W<sub>6</sub>Ag (110) surface (space group C2/m), film thickness 8.1 Å; r2SCAN; surface energy per unit area 3.44 J/m^2